DFT results

We ran DFT-r2SCAN on Ba<sub>2</sub>LaHfO<sub>6</sub> in C2/m and found that its ΔH<sub>f</sub> is -3.22 eV/atom.
When BaSr<sub>11</sub>Al<sub>4</sub>O<sub>16</sub>F<sub>4</sub> in P422 is calculated with DFT-r2SCAN, the ΔH<sub>f</sub> is -3.35 eV/atom.
We ran r2SCAN+U on Sr3Co2NbO9 in C2 and found that its ΔH<sub>f</sub> is -2.48 eV/atom.
We ran r2SCAN+U on Li<sub>6</sub>NiO<sub>4</sub> in Pmmn and found that its ΔH<sub>f</sub> is -1.85 eV/atom.
When TaNiVS<sub>4</sub> in Imma is calculated with DFT-r2SCAN, the ΔH<sub>f</sub> is -1.03 eV/atom.
We ran r2SCAN+rVV10 on Sr<sub>3</sub>InAs<sub>3</sub> in Cmce and found that its ΔH<sub>f</sub> is -1.17 eV/atom.
When K<sub>4</sub>HgBr<sub>6</sub> in P4/mnc is calculated with r2SCAN+rVV10, the ΔH<sub>f</sub> is -1.60 eV/atom.
We ran DFT-r2SCAN on Rb<sub>4</sub>CuHg<sub>3</sub>F<sub>12</sub> in I4/mmm and found that its ΔH<sub>f</sub> is -2.21 eV/atom.
We ran DFT-r2SCAN on LiCe<sub>3</sub>S<sub>4</sub> in Pm-3m and found that its ΔH<sub>f</sub> is -2.20 eV/atom.
We ran r2SCAN+rVV10 on C6H18F4O2P2Si in P21/c and found that its ΔH<sub>f</sub> is -0.91 eV/atom.
When VMnAs2 in Pmc21 is calculated with DFT-r2SCAN, the ΔH<sub>f</sub> is -0.52 eV/atom.
We ran DFT-r2SCAN on Ce<sub>2</sub>TiReN<sub>6</sub> in P2<sub>1</sub>/c and found that its ΔH<sub>f</sub> is -1.24 eV/atom.
When BaPb(BO<sub>3</sub>)<sub>2</sub> in R-3 is calculated with DFT-r2SCAN, the ΔH<sub>f</sub> is -2.32 eV/atom.
We ran r2SCAN+rVV10 on Rb2Bi2USe6 in C2/m and found that its ΔH<sub>f</sub> is -1.09 eV/atom.
When cubic KCdF<sub>3</sub> is calculated with DFT-r2SCAN, the ΔH<sub>f</sub> is -2.68 eV/atom.
We ran DFT-r2SCAN on LaIr<sub>2</sub>SnP in P4/nmm and found that its ΔH<sub>f</sub> is -0.91 eV/atom.
When ZrCu in P21/m is calculated with DFT-r2SCAN, the ΔH<sub>f</sub> is -0.13 eV/atom.
We ran DFT-r2SCAN on CaCu5-type SrCu<sub>5</sub> and found that its ΔH<sub>f</sub> is -0.05 eV/atom.
When Pt<sub>2</sub>CuZn in Fm-3m is calculated with DFT-r2SCAN, the ΔH<sub>f</sub> is -0.41 eV/atom.
When AuCrGeS<sub>3</sub> in Cmcm is calculated with DFT-r2SCAN, the ΔH<sub>f</sub> is -0.51 eV/atom.
We ran DFT-r2SCAN on ScCu8Zn4 in I4/mmm and found that its ΔH<sub>f</sub> is -0.11 eV/atom.
When Ti<sub>3</sub>Pd<sub>2</sub>In<sub>3</sub> in P-62m is calculated with DFT-r2SCAN, the ΔH<sub>f</sub> is -0.45 eV/atom.
We ran r2SCAN+U on TlIn<sub>2</sub>PuI<sub>6</sub> in R3 and found that its ΔH<sub>f</sub> is -0.94 eV/atom.
When Sc2IrZn in Fm-3m is calculated with DFT-r2SCAN, the ΔH<sub>f</sub> is -0.78 eV/atom.
When Fe<sub>2</sub>Ge in P-62m is calculated with DFT-r2SCAN, the ΔH<sub>f</sub> is 0.04 eV/atom.
When Ba<sub>3</sub>CoSb<sub>2</sub>O<sub>9</sub> in P-3m1 is calculated with r2SCAN+U, the ΔH<sub>f</sub> is -2.36 eV/atom.
We ran DFT-r2SCAN on CaYPdPt in F-43m and found that its ΔH<sub>f</sub> is -0.97 eV/atom.
When C14H18N2O5Zn in C2/c is calculated with r2SCAN+rVV10, the ΔH<sub>f</sub> is -0.37 eV/atom.
When Ac<sub>3</sub>Cu<sub>2</sub>CmO<sub>8</sub> in P4mm is calculated with DFT-r2SCAN, the ΔH<sub>f</sub> is -2.77 eV/atom.
We ran DFT-r2SCAN on Ti<sub>3</sub>VFe<sub>2</sub> in P4/mmm and found that its ΔH<sub>f</sub> is -0.14 eV/atom.
When Pd<sub>2</sub>Cu<sub>5</sub>Au<sub>2</sub> in C2/m is calculated with DFT-r2SCAN, the ΔH<sub>f</sub> is -0.08 eV/atom.
We ran r2SCAN+rVV10 on Cs<sub>3</sub>Sc<sub>2</sub>PaSe<sub>6</sub> in C2/m and found that its ΔH<sub>f</sub> is -1.75 eV/atom.